DFT results

KCuZrCl$_6$ (P$\bar{3}$1c)
functional: r2SCAN + spin-orbit coupling
magnitude of the valence-band spin splitting: 0.00 meV
valence-band spin-splitting coefficient α: 0.00 eV Å
conduction band spin-splitting energy: 0.00 meV
conduction-band spin-splitting coefficient α: 0.00 eV Å

Y14ScMg (Amm2)
functional: r2SCAN
nearest-neighbour Y–Mg distance: 3.27 Å
closest Y–Y contact distance: 3.43 Å
nearest-neighbour Y–Sc distance: 3.47 Å

AgGa9Al2 (C2/m)
functional: r2SCAN
mean Bader atomic volume of silver: 21.0 Å³
mean Bader atomic volume of gallium: 18.5 Å³
mean Bader atomic volume of aluminum: 14.1 Å³

Ga$_5$As$_3$S$_3$ (Pmm2)
functional: r2SCAN
energy above the ground-state hull: 20 meV/atom
cohesive energy E$_c$: 3.48 eV per atom
mass density: 4.42 g/cm³